Calculated properties

RPBE on r2SCAN geometries run on NbN [P-6m2], ruthenium impurity atoms dissolved, chemical potentials bounded by the elemental phases or spontaneous vacancy formation, competing compounds not considered (remark: not checked against measurements) finished: equilibrium Ea for interstitial diffusion from the ground-state site, Nb-rich = 7.92 eV, equilibrium Ea for interstitial diffusion from the ground-state site, N-rich = 9.83 eV
DFT-r2SCAN run on C at the Cu/TiN coincidence phase boundary with (111) planes facing each other and N-terminated TiN, substituting at the Cu site of greatest compression, areal density one solute per 0.66 nm², 4:3 cell matching, rotation angle 30°, TiN in-plane strains of -2.4% and -2.4% (remark: not checked against measurements; an idealized interface, with no sites tried inside the TiN) finished: ΔE_seg from a bulk Cu interstitial site (negative = attractive) = -0.05 eV
transition-state theory on optB88-vdW//r2SCAN+rVV10 run on a-Si3N4 surface bearing 4.3 NH2 groups and 4.3 NH groups per nm², reaction PhSH → SPh* + H* (by S-H scission, opening one of the surface's Si-N bonds; PhSH = benzenethiol), 1.16 nm² supercell, gas pressure 10 Pa (remark: r2SCAN+rVV10 missed its lab check on sticking probabilities; a lower path may exist; its edge-sharing tetrahedra may be unusually reactive; one patch of a glass that a learned potential made; the slab has a lower form; with estimated vibrations) finished: log10[k(250 °C)/s⁻¹] for the adsorbed precursor state reacting = 4.4
r2SCAN+rVV10 run on initially clean Ag(100) after adsorption of 0.8 Br atoms per nm², reaction HBr(g) → Br(surface) + 1/2 H2(g), simulation cell with a 1.33 nm² cross-section parallel to the surface (remark: this method missed its lab check) finished: mean energy change of the reaction on going from zero to this coverage = -1.57 eV
PBE0-D3(BJ) on r2SCAN+rVV10 geometries run on a-Si:H supercell of composition H12Si108 (hydrogen atomic fraction 10%), one H2 molecule, at the bottleneck of one cell, 12-membered Si ring, centered 1.46 Å from the nearest atom of the unperturbed glass, shortest contact H–H 1.70 Å (remark: not checked against measurements; a learned potential made the glass; for the intact gas, which may also react with the glass) finished: permeation barrier (highest point on the lowest-barrier path through the glass, relative to the free gas) = 0.85 eV, migration barrier from the lowest-energy site to the highest saddle point on the most favorable path through the glass = 0.94 eV
r2SCAN ΔSCF run on zincblende SiGe [F-43m], germanium monovacancy complexed with an interstitial oxygen atom, an ordered alloy, charge 0, atom: Si with 1 O at 1.69 Å and 3 Ge at 2.39 to 2.53 Å, 1.7 Å from the defect (remark: such values missed their lab check; one k-point can split like atoms by about 0.3 eV; the frozen core may make Si's shifts 10 to 20% too large) finished: Si 2p core-level shift relative to the perfect crystal = 1.02 eV, initial-state component of the silicon 2p XPS chemical shift, referenced to the defect-free host = 0.82 eV, final-state term of the Si 2p CLS (referenced to the defect-free bulk) = 0.20 eV
r2SCAN+rVV10 run on Si(110), with one H on each top Si atom, etch step (*Si)(*SiH)SiF2 + H2O2(g) → (*Si)SiF2(OH) + *SiH(OH) (H2O2 breaking the Si-Si chain bond; once the site has reacted with 1 HF), 1.25 nm² cell finished: change in zero-point energy from the separated reactants to the product = 0.10 eV
r2SCAN+rVV10 run on zinc blende AlN with La on 25% of the cation sites, stress-free, one quasi-random Al36La12N48 cell (remark: not checked against measurements) finished: ΔE vs. wurtzite (B4) = -101.0 meV per formula unit
B2GP-PLYP-D3(BJ)//ωB97X-D3(BJ) run on gas-phase dissociative ionization e⁻ + Ru(allyl)Br(CO)2 → RuBr(CO)2⁺ + allyl + 2 e⁻ (remark: not checked against measurements) finished: thermochemical threshold at 0 K = 11.26 eV
DFT (LDA) run on tetragonal (P42/nmc) ZrO2 with Dy on 6.25% of the cation sites and compensating vacancies on 1.56% of the O sites, stress-free, one quasi-random Zr30Dy2O63 cell (remark: not checked against measurements) finished: ε∞ (mean) = 5.53
ωB97M-V/SMD//B3LYP-D4 run on HF attack on a Si(OSiH3)F2-OSiH3 cluster representing SiO2 with Si–O bond rupture in aqueous medium, 6 additional explicit H₂O, etchant at 1 mol L⁻¹, associative reaction path (remark: this method missed its lab check) finished: Gibbs free energy of the reactant complex relative to the separated reactants at 25 °C = 35.5 kJ mol⁻¹, first transition-state free energy referenced to the reactants at infinite separation (silicon–fluorine bond formation, 25 °C) = 37.3 kJ mol⁻¹, Gibbs energy change from the separated reactants to the first intermediate (adduct) at 25 °C = 6.9 kJ mol⁻¹, ΔG_TS2 relative to the free reactants (Si-O bond forming, T = 25 °C) = 36.7 kJ mol⁻¹, Gibbs free energy change from the separated reactants to the second intermediate, an adduct, at 25 °C = 27.0 kJ mol⁻¹, ΔG(TS3, H transfer) vs. separated reactants at 25 °C = 41.0 kJ mol⁻¹
ωB97M-V/SMD//B3LYP-D4 run on the second transition state in the aqueous cleavage of the Si-N bond of Si(NH2)3-N(SiH3)2 (a cluster model of silicon nitride) by acid hydrolysis with H3O⁺, 3 further explicit waters, etchant at 1 mol/L, associative path; at this point: 3 H transfers finished: Si-N WBO (bond to leaving group) = 0.67, partial charge on the central Si from IAO population analysis = 1.71 e, leaving-nitrogen IAO charge = -1.33 e
HISS run on β-Ga2O3, oxygen monovacancy complexed with an interstitial hydrogen atom, O site, CN = 3 (Ga), d_avg = 1.91 Å, M = 0 μB (q = +3), 1 μB (q = +2), metastable at q = +3 (remark: it has rearranged away from the named sites; one charge is never the lowest (negative U); the pair isn't bound at some charges; one vibration describes it poorly; the host also self-traps holes; from an extrapolated curve; such barriers missed their lab check, and real ones can be far lower) finished: activation barrier for capture of a hole at charge +2, Marcus model = 0.12 eV
r2SCAN+rVV10 run on methylated amorphous SiO2 (a model of SiOCH), with 2.8 Si-CH3 and 1.4 OH per nm², reaction triazole → C2H2N3* + H* (by N-H scission, opening one of the surface's Si-O bonds; triazole = 1,2,4-triazole), 1.45 nm² cell (remark: one patch of a glass that a learned potential made; the slab may have a lower form) finished: Bader charge of the reacting O atom at the transition state = -1.56 e, Bader charge of the reacting Si atom at the transition state = 3.23 e, Bader charge of the reacting H atom at the transition state = 0.60 e
DFT-PBEsol run on single Ru adatom on Mo(110) with Pd in a quarter of its top layer (remark: not checked against measurements; the added element's arrangement is assumed) finished: hopping diffusion barrier E_hop along the lowest-barrier direction = 1.242 eV, Ea for exchange with a surface atom = 0.891 eV
DFT-r2SCAN run on wurtzite-structure Al0.75Sc0.25N with 6.25% cation-site occupancy by silicon and 2.08% charge-compensating metal-site vacancies, (0001) thin film under -1% biaxial strain, one quasirandom Al32Sc12Si3N48 supercell (remark: not checked against measurements) finished: a-axis lattice parameter = 3.184 angstrom, c-axis length = 5.052 angstrom
DFT-r2SCAN run on added Ir atom in a-HfSiO4, defect charge 0, ensemble average over cells (remark: a learned potential made the glass) finished: Bader net charge qB of Ir at the top of the migration barrier = 0.08 e, total spin magnetic moment at the top of the migration barrier = 1 μ_B, nearest-neighbour distance of Ir at the migration saddle point = 2.09 angstrom, strain energy of the glass at the transition state of migration = 1.71 eV
PBEsol on r2SCAN+rVV10 geometries run on unsupported monoclinic θ-Al2O3(100) film (C2/m, 2 cation layers), indexed with a = 11.8 Å, b = 2.9 Å, c = 5.6 Å, no adsorbates (remark: not checked against measurements) finished: surface energy γ (mean of both faces) = 0.68 J/m², energy relative to the bulk α (corundum, R-3c) phase = 442.1 meV per cation, energy of the crystal that it was cut from relative to the bulk α (corundum, R-3c) phase = 94.7 meV per cation, magnitude of the vacuum-level step across the film = 0.01 eV
ωB97M-V//ωB97X-D3(BJ) run on gas-phase dissociative ionization e⁻ + GaMe(SMe) → Ga(SMe) + CH3⁺ + 2 e⁻ (remark: not checked against measurements) finished: thermochemical threshold at 0 K = 10.89 eV
HSE06 on r2SCAN geometries run on non-crystalline In-Zn oxide of metal composition In:Zn = 1:2, O atom (bonded to 1 In and 3 Zn at 1.91 to 2.18 Å) (the higher in coupling of 2 such), defect-free, melt-quenched sample 1 (remark: such values missed their lab check; a learned potential made the glass) finished: ¹⁷O quadrupole coupling C_Q (eQV_zz/h) = 4.19 MHz
LC-ωPBE-D3(BJ)/SMD//B3LYP-D4 run on the aqueous oxidation of the Si-Ge bond of SiH(GeH3)F-GeH3 (a cluster model of SiGe) by peracetic acid, 3 further explicit waters, etchant at 1 mol/L, multistep oxidation (remark: this method missed its lab check; ωB97M-V's barriers for Ge and SiGe are far above those from measured etch rates) finished: ΔG‡ at 25 °C (maximum rise in G from the reactants or any prior minimum) = 94.0 kJ mol⁻¹, log10 of the Eyring rate constant per bond (s⁻¹) at 25 °C and 1 M etchant = -3.7
LAK run on interstitial nitrogen in an amorphous HfO2 stack between TiN(001) electrodes, enriched by 5.2 O per nm², at interface 1, 1.2 Å away from the last atomic plane of the electrode, 8.6×10¹³ cm⁻² (remark: one site in one model; includes another atom's leaving its site; includes a wider rearrangement of the stack; not checked against measurements) finished: formation energy with EF at the electrode Fermi level, relative to N2 molecules = 1.35 eV
DFT-HSE06 run on wurtzite BeO [P6_3mc], indium replacing beryllium (remark: the host's gap may be too narrow; this method missed its lab check) finished: trap level Et − Ev (+/0) = 6.38 eV, trap depth Ec − Et (+/0) = 3.18 eV, trap level Et − Ev (0/-) = 6.67 eV, trap depth Ec − Et (0/-) = 2.90 eV, trap level Et − Ev (-/3-) = 8.96 eV, trap depth Ec − Et (-/3-) = 0.61 eV
r2SCAN ΔSCF on r2SCAN+rVV10 geometries run on Ir(111), with a quarter layer of O in fcc hollows (2×2), surface Ir atom (bonded to 9 Ir, and to O of the adsorbate; 1.2 Å below the adsorbate-free surface's top heavy atom) beside intact adsorbed Mo(CO)6, coverage 0.98 per nm² (remark: its lab check passed, but had no case like this; partly dissociated, with a bond stretched by over 18%; at best metastable, as a reacted form is lower; a bond of the surface opens) finished: binding energy of the Ir 4f7/2 photoemission line (zero at the Fermi level, calibrated using one measured line) = 60.39 eV, ΔBE(Ir 4f7/2) vs. the substrate peak = -0.42 eV, Ir 4f7/2 XPS shift due to initial-state effects, measured from the substrate's own peak = -0.42 eV, Ir 4f7/2 final-state shift vs. the substrate line = 0.00 eV
RPBE//rev-vdW-DF2 run on reaction Ru(acac)3* + O* → Ru(acac)2* + CH3C(O)2CHC(CH3)O* on Ru(0001), acac: acetylacetonate (remark: this method puts whole depositions too far uphill; an adsorbed state has a lower form, perhaps behind a barrier) finished: reaction energy for separately adsorbed reactants and products = 0.27 eV
RPBE//r2SCAN+rVV10 run on bare Pt(111), reaction HfCp2Cl2 → Hf(C5H5)Cl2* + C5H5* (HfCp2Cl2 = dichlorobis(cyclopentadienyl)hafnium), 1.07 nm² cell (remark: r2SCAN+rVV10 missed its lab check on barriers; a lower, reacted state exists; its electronic state is in doubt; the saddle covers only part of the step; the saddle may be that of another motion) finished: ETS − EIS, with the adsorbed state as initial state (IS) = 0.19 eV
scalar-relativistic CCSD(T) run on an isolated pair of neutral Zn and Se atoms, lowest electronic state found, relative to the separate atoms (remark: not checked against measurements) finished: E_int at R = 0.8 Å = 298.9 eV, E_int at R = 0.9 Å = 172.0 eV, E_int at R = 1 Å = 102.8 eV, E_int at R = 1.1 Å = 63.39 eV, E_int at R = 1.2 Å = 39.70 eV, E_int at R = 1.3 Å = 24.86 eV
ωB97X-D3(BJ) run on saddle point of the gas-phase Si(OCH3)3(CH2CH2CH3) + SiH3OH → Si(OCH3)2(OSiH3)(CH2CH2CH3) + CH3OH reaction, singlet path; second reactant: a molecular model of a lone silanol, in its smallest model; surface modeled: silica finished: interatomic distance R(Si-O) of the cleaving bond = 1.83 angstrom, order of the breaking silicon-oxygen bond from Mayer analysis = 0.75, interatomic distance R(H-O) of the cleaving bond = 1.27 angstrom, order of the breaking hydrogen-oxygen bond from Mayer analysis = 0.36, d(Si–O) of the forming bond = 1.94 angstrom, Mayer bond order of the incipient Si···O bond = 0.66
HSE06 on r2SCAN geometries run on amorphous InGaZnO4 (cooled at 270 K/ps), O atom (bonded to 2 In and 2 Zn at 1.98 to 2.18 Å), defect-free, quenched sample 7 (remark: such values missed their lab check; a learned potential made the glass) finished: ¹⁷O quadrupole coupling C_Q (eQV_zz/h) = 1.96 MHz
DFT-r2SCAN run on 4H-SiC, antisite silicon on the carbon sublattice complexed with an interstitial hydrogen atom, 4H polytype, charge -1, Cs symmetry, local vibrational mode: the 3rd highest of 3 finished: deuterium isotopic shift Δν in the harmonic approximation (D substituted for the defect H) = -346.1 cm⁻¹, ν(H)/ν(D) (harmonic, H → D at the defect) = 1.345
harmonic transition-state theory on rev-vdW-DF2 run on dissociation of adsorbed NO into adsorbed N and O on Si-terminated Mo5Si3(110) (remark: this method missed its lab check on barriers) finished: lg(k_fwd/s⁻¹) at 200 °C = 10.2, lg(k_fwd/s⁻¹) at 300 °C = 10.8, lg(k_fwd/s⁻¹) at 400 °C = 11.2, log10(k_rev/s⁻¹) at 300 °C, per site at unit coverages = -12.9
r2SCAN+rVV10 run on HF adsorbed on bare InAs(110), coverage 0.64 per nm², intact (remark: this method missed its lab check) finished: E_ads (negative for stable adsorption) = -0.58 eV